DFT results

1. (101) surface of α-cristobalite SiO2 with 4.9 Q³ silanols/nm², band of the Si-O stretch of OH bonded to Si (mixed with the motion of the slab's own bonds; one mode per cell) at the reacting site after the step O-HfBr3* + H2S → O-HfBr2(SH)* + HBr (earlier: HfBr4 binds at O-H and loses Br as HBr), 1.6 nm² supercell: r2SCAN+rVV10 (remark: not checked against measurements; the product may have lower forms) infrared intensity (per cell, field normal to the surface) 51 km/mol
2. amorphous In-Ga-Zn oxide (In:Ga:Zn = 3:2:1), O atom (bonded to 2 In and 1 Ga at 1.88 to 2.20 Å), defect-free, quenched sample 5: r²SCAN (remark: such values missed their lab check; a learned potential made the glass) quadrupole coupling C_Q of ¹⁷O 4.65 MHz, field-gradient asymmetry η 0.67
3. aqueous cleavage of the Si-P bond of SiH2(OH)-PH2 (a cluster model of phosphorus-doped silicon) by water (helped by NH3), 3 added explicit waters, c(etchant) = 1 mol/L, along the associative path: LC-ωPBE-D3(BJ)/SMD//B3LYP-D4 (remark: this method missed its lab check) Gibbs energy of the product complex relative to the separated reactants (25 °C) -54.9 kJ/mol
4. (001)Si/HfO2 structure, O atom (bonded to 3 Hf at 1.95 to 2.78 Å; 2.6 Å from the defect's centre; 7.2 Å into the amorphous HfO2 from the interface) at an O vacancy (charge +2; 5.3 Å into the amorphous HfO2 from the interface) in a stack: HSE06 ΔSCF (remark: atoms' shifts narrowly missed their lab check; one small model of the interface; includes a wider rearrangement of the stack; atoms move off their sites; the defect has rebonded away from its first site; not converged with the cell's size) core-level O 1s binding-energy shift (relative to the same atom without the defect) 0.67 eV
5. CN adsorbed on Al-terminated D023-ZrAl3(110): optB88-vdW//rev-vdW-DF2 (remark: the same calculation in rev-vdW-DF2 missed its lab check) formation energy (against CH4(g), NH3(g) and H2(g)) 1.79 eV
6. vacuum-separated ZrO2 (010) slab containing 6 cation planes and constructed from the non-centrosymmetric orthorhombic structure (space group Pca2_1), polar axis c, 2×1 cell, bare, doped with 1 Al for Zr and 1 interstitial H per 54 Å² cell, dopants in the middle layers: r2SCAN+rVV10 (remark: not checked against measurements) solution energy (taking up corundum and H2O and giving off monoclinic ZrO2) 0.274 eV per Al, magnitude of the change on doping in the vacuum-level step 0.10 eV
7. 4H-SiC (P63mc), Mg on Si's site next to vanadium (V, which isn't a vacancy) on Si's site, 4H polytype, charge -2, spin 1/2, on the quasi-cubic site of Si and the quasi-cubic site of Si, about C1 symmetry, nucleus: V with 4 C at 1.85 to 2.01 Å, part of the defect and with the most spin: PBEsol on HSE06 geometries (remark: not checked against measurements) quadrupole coupling eQVzz/h of ⁵¹V -3.63 MHz
8. Si2N2O, recoiling N atom, sinoite structure, axes c < b < a, bonded to 3 Si, 200-atom cell at 0 K, kicked along [-0.17 1 -0.64], 54° from pointing at a bonded neighbour, on a line that passes 1.4 Å from the Si atom 1.0 Å ahead, one trajectory after a recoil of 17.2 eV: r2SCAN molecular dynamics kinetic energy of the struck atom (at 2.92 fs) 14.44 eV, kinetic energy of the struck atom (at 3.66 fs) 13.30 eV, kinetic energy of the struck atom (at 5.18 fs) 11.01 eV, kinetic energy of the struck atom (at 7.68 fs) 8.05 eV, kinetic energy of the struck atom (at 11.63 fs) 4.76 eV, kinetic energy of the struck atom (at 18.15 fs) 2.21 eV
9. a-InGaZnO (In:Ga:Zn = 5:1:3), Ga atom (bonded to 5 O; 3.05 Å from the defect) at interstitial H (charge -1; as a hydroxyl; nearest metals Zn at 2.5 Å, Zn at 2.8 Å, In at 2.8 Å, In at 2.8 Å and Zn at 2.8 Å): HSE06 on r2SCAN geometries (remark: such values missed their lab check; a learned potential made the glass; it may ionize in a larger cell; metals trap two of the electrons, and in HSE06 such forms are almost never as stable as charge +1; includes a lasting rearrangement of the glass) quadrupole coupling C_Q of ⁷¹Ga -14.4 MHz
10. isolated (0001)-oriented La2O3 film with 6 cation layers, taken from the hexagonal P-3m1 structure, orientation referred to a 3.9 × 3.9 × 6.1 Å cell, 2×2 in-plane repeat, clean slab, 1 Lu replacing La per 53 Å² lateral cell, dopants in the central slab layers: one-shot HSE06 on r2SCAN+rVV10 orbitals and geometries (remark: not checked against measurements) solution energy (taking up bixbyite Lu2O3 and giving off hexagonal La2O3) 0.791 eV per Lu
11. clean AlN(10-10), reaction Si2H6(g) → SiH3* + SiH3* (dissociative adsorption; SiH3 goes to the N atom and SiH3 to the Al atom) at two bonded surface atoms (bare Al and bare N), 1.23 nm² cell: r2SCAN+rVV10 (remark: this method missed its lab check on barriers; a higher saddle may lie on the way; other bonds change too) activation barrier (from the start of the path) 0.08 eV, transition-state energy (relative to the separated reactants) -2.10 eV, reverse barrier 0.69 eV
12. CH2CN(ads) → CH2(ads) + CN(ads) on mixed-terminated (Hf/N) HfN(100): harmonic transition-state theory on RPBE//rev-vdW-DF2 log10 of the forward rate constant in s⁻¹ (200 °C) -4.1, log10 of the forward rate constant in s⁻¹ (300 °C) -1.2, log10 of the forward rate constant in s⁻¹ (400 °C) 0.9, log10 of the backward rate constant in s⁻¹ (300 °C, per site at unit coverages) 4.4
13. ordered Mg0.125Zn0.875Se (F-43m, #216), substitutional iridium on the magnesium site, ordered phase of the alloy: HSE06 emission width at 300 K (electron capture at charge +1) 0.34 eV
14. YAG (Y3Al5O12), substitutional zinc on the yttrium site: DD-RSH-CAM (remark: this charge state isn't settled) distance from the Zn atom to its nearest neighbour, O (charge +3) 1.98 Å, displacement of the Zn atom from the lattice site (charge +3) 0.74 Å
15. bilayer of GaSe-type GaInTe2 (Te-Ga-In-Te from the bottom) in AbbA AccA stacking, stacking sequence read from the bottom up, capital letters denote anions: r2SCAN+rVV10 (remark: not checked against measurements) energy relative to AbbA BaaB stacking 88.37 meV per unit cell, interlayer spacing between the facing atomic planes 4.276 Å, electrostatic potential step (vacuum above minus below) -208.3 mV
16. a-InGaZnO (In:Ga:Zn = 2:1:1), O atom (neighbours Ga at 1.89 Å (which has 5 O), Zn at 2.10 Å (5 O), In at 2.16 Å (5 O), In at 2.37 Å (6 O)), sample 5, generated by quenching, no defect introduced, smeared by 1 eV, energy axis anchored to the peak position measured for ZnO: r2SCAN with a full core hole (remark: not checked against measurements; a learned potential made the glass) peak cross-section of the O K-edge absorption (1st of 3 peaks) 0.89 Mb, peak cross-section of the O K-edge absorption (2nd of 3 peaks) 0.85 Mb, peak cross-section of the O K-edge absorption (3rd of 3 peaks) 0.75 Mb
17. non-crystalline In-Ga oxide of metal composition In:Ga = 1:5, O atom (bonded to 3 Ga; 3.36 Å from the defect) at an O vacancy holding one H (charge -1; as H on metal; the missing O was bonded to 1 In and 2 Ga; nearest metals In at 1.9 Å, Ga at 2.0 Å, Ga at 2.8 Å, Ga at 3.5 Å and Ga at 3.6 Å): LAK on r2SCAN geometries (remark: such values missed their lab check; a learned potential made the glass; it may ionize in a larger cell; metals trap two of the electrons, and in HSE06 such forms are almost never as stable as charge +1) quadrupole coupling C_Q of ¹⁷O 4.61 MHz
18. N vacancy near the interface of Si3N4 on the polar faces of Al0.25Ga0.75N, a-Si3N4, 5.5 Å from interface 1 on metal-polar Al0.25Ga0.75N(0001), site with 3 Si neighbours: r²SCAN (remark: one site in one model; a metastable level in HSE06; the defect moves or rebonds away from this site; the same calculation in HSE06 missed its lab check) transition level above valence band of Al0.25Ga0.75N (+1/0) 2.55 eV, transition level above valence band of Al0.25Ga0.75N (0/-1) 1.42 eV
19. non-crystalline Ga-Zn oxide of metal composition Ga:Zn = 1:1, O vacancy holding two H (charge +2): r²SCAN (remark: not checked against measurements; a learned potential made the glass; with the core hole its sign may differ; some sites include a lasting rearrangement of the glass) scatter (1σ) of the initial-state O 1s binding-energy shift (among 8 sites, each averaged over the O other than a hydroxyl's within 4 Å of the defect, relative to the same atoms without it) 0.08 eV
20. rock-salt MgO, substitutional nickel on the magnesium site, net magnetization 0 μB (q = +2), 1 μB (q = +1): r²SCAN (remark: such energies were too low in their lab check) vertical emission energy if radiative (electron capture at charge +2) 4.09 eV, vertical photoionization energy (hole release from charge +2) 1.60 eV
21. the gas-phase dissociative electron attachment e⁻ + La(OH)(OiPr)2 → La(OiPr)2 + OH⁻: ωB97M-V//ωB97X-D3(BJ) (remark: not checked against measurements) thermochemical threshold energy at 0 K 3.49 eV
22. freestanding (0001)-oriented film of wurtzite ZnO (P63mc, 10 cation layers thick), (2×2) cell, F⁻(ads) on the + face, H⁺(ads) on the − face, 2 of each per 36 Å²: r2SCAN on r2SCAN+rVV10 geometries (remark: not checked against measurements) surface energy (mean of both faces, relative to the crystal and free HF at 0 K) 0.32 J/m², energy relative to the bulk wurtzite (P63mc) phase and free HF at 0 K 35.6 meV per cation, energy change from the bare film (per pair of charges put on the faces, taking up HF, negative if favorable) -3.820 eV
23. Si3N4/GaN (polar faces), N atom (bonded to 2 Si at 1.73 Å and 1 Ga at 1.94 Å; 2.6 Å from the defect's centre; 1.2 Å into the amorphous Si3N4 from the interface at the Ga face (0001) of GaN) at an N vacancy (charge 0; spin moment 1 μB; 3.4 Å into the amorphous Si3N4 from the interface at the Ga face (0001) of GaN) in a stack: HSE06 (remark: one small model of the interface) intrinsic-atomic-orbital (IAO) charge of N (ground state) -1.05 e
24. the reaction MoOCl4* → MoCl4* + O* on Mo(110) precovered with 5.3 CO per nm², 1.12 nm² cell: harmonic transition-state theory on r2SCAN+rVV10//rev-vdW-DF2 (remark: the same calculation in rev-vdW-DF2 missed its lab check on clean surfaces' barriers; the saddle has no imaginary mode on a rigid slab; the layer rearranges into a higher form than its reference, and a lower one may exist; any barrier to entering the layer is left out; may be too fast, as any rise to the separated fragments isn't counted; further bonds break past the saddle) log10 of the reaction probability per collision from the gas (300 °C, if the layer doesn't block it) 0.0